DFT results

## iridium (Ir) (Fm-3m), interstitial C paired with Cu substituting for Ir, cell with 108 lattice sites, defect–defect distance 3.36 Å, 3 bridging host atoms, C 6-fold coordinated to Ir
DFT-r2SCAN results
change in the relaxation volume on pairing: -0.1 Å³
largest displacement of a host atom: 0.11 Å
Bader charge of Cu: 0.39 e
shortest Cu-Ir distance: 2.69 Å
displacement of Cu off the lattice site: 0.04 Å
Bader charge of C: -0.61 e

## copper (Cu) (Fm-3m), W_Cu–Cl_Cu defect pair, cell with 108 lattice sites, actual separation 4.55 Å, nominal site separation 4.37 Å, 2 mutual host neighbours
DFT-r2SCAN results
change in the relaxation volume on pairing: 0.1 Å³
largest displacement of a host atom: 0.11 Å
Bader charge of W: 0.56 e
shortest W-Cu distance: 2.55 Å
displacement of W off the lattice site: 0.01 Å
Bader charge of Cl: -0.61 e

## aluminum (Al) (Fm-3m), interstitial H paired with Mn substituting for Al, cell with 108 lattice sites, defect–defect distance 3.35 Å, 2 bridging host atoms, H 4-fold coordinated to Al
DFT-r2SCAN results
change in the relaxation volume on pairing: -0.3 Å³
largest displacement of a host atom: 0.13 Å
Bader charge of Mn: -0.36 e
shortest Mn-Al distance: 2.76 Å
displacement of Mn off the lattice site: 0.00 Å
Bader charge of H: -1.17 e

## Rh (Fm-3m), Al-Al pair (Al on Rh's site), 108-site supercell, 4.66 Å apart, on lattice sites 4.66 Å apart, sharing 2 host neighbours
DFT-r2SCAN results
change in the relaxation volume on pairing: 0.0 Å³
largest displacement of a host atom: 0.02 Å
Bader charge of Al: 2.06 e
shortest Al-Rh distance: 2.67 Å
displacement of Al off the lattice site: 0.00 Å

## molybdenum (Mo) (Im-3m), interstitial N paired with Al substituting for Mo, cell with 108 lattice sites, defect–defect distance 3.53 Å, 2 bridging host atoms, N 6-fold coordinated to Mo
DFT-r2SCAN results
change in the relaxation volume on pairing: -0.1 Å³
largest displacement of a host atom: 0.37 Å
Bader charge of Al: 1.05 e
shortest Al-Mo distance: 2.74 Å
displacement of Al off the lattice site: 0.02 Å
Bader charge of N: -1.51 e

## silver (Ag) (Fm-3m), In_Ag–Pt_Ag defect pair, cell with 108 lattice sites, actual separation 2.78 Å, nominal site separation 2.90 Å, 4 mutual host neighbours
DFT-r2SCAN results
change in the relaxation volume on pairing: 0.3 Å³
largest displacement of a host atom: 0.05 Å
Bader charge of In: 0.55 e
shortest In-Ag distance: 2.91 Å
displacement of In off the lattice site: 0.09 Å
Bader charge of Pt: -0.59 e

## nickel monoaluminide (NiAl) (Pm-3m), O_Ni–O_Ni pair (both O atoms off-center), CsCl prototype, supercell of 108 sites, solute-solute distance 4.14 Å, ideal site distance 4.96 Å, 1 shared host neighbour, 4 Al and 1 Ni adjacent to each O
DFT-r2SCAN results
change in the relaxation volume on pairing: 0.1 Å³
largest displacement of a host atom: 0.30 Å
Bader charge of O: -1.71 e
shortest O-Al distance: 1.95 Å
displacement of O off the lattice site: 1.18 Å

## copper dialuminide (CuAl2) (I4/mcm), complex of two titanium atoms replacing two aluminum atoms, θ phase structure, 96-site supercell, 2.72 Å apart, on lattice sites 2.69 Å apart, sharing no host neighbours
DFT-r2SCAN results
change in the relaxation volume on pairing: 0.4 Å³
largest displacement of a host atom: 0.09 Å
Bader charge of Ti: 1.09 e
shortest Ti-Cu distance: 2.62 Å
displacement of Ti off the lattice site: 0.01 Å

## ruthenium (Ru) (P6_3/mmc), pair of hydrogen interstitials, 96-site supercell, H–H distance 5.16 Å, no shared host neighbors, each H coordinated by 6 Ru
DFT-r2SCAN results
change in the relaxation volume on pairing: -0.1 Å³
largest displacement of a host atom: 0.04 Å
Bader charge of H: -0.20 e
shortest H-Ru distance: 1.93 Å